Simulation summary

SiO2 on the {0001} faces of 4H-SiC, added N atom (bonded to 2 H at 1.01 to 1.02 Å and 1 C at 1.38 Å; 0.7 Å into the amorphous SiO2 from the interface at the C face (000-1) of 4H-SiC) at a C dangling bond (backed by three Si) with added NH2 (charge +1; spin moment 1 μB; 0.6 Å into the amorphous SiO2 from the interface at the C face (000-1) of 4H-SiC) in a stack
functional: HSE06
remark: one small model of the interface
ground-state IAO charge of N: -0.33 e